DFT (r2SCAN) gives C_{Al}–Ca_{Al} in alpha-aluminum(III) oxide (charge 0) (remark: such values missed their lab check, which had only other elements) an Al 2p XPS binding energy shift from the pristine host (initial-state approximation, one atom 3.7 Å away from the defect center) of 0.41 eV and an Al 2p XPS binding energy shift from the pristine host (initial-state approximation, one atom 3.8 Å away from the defect center) of -0.69 eV.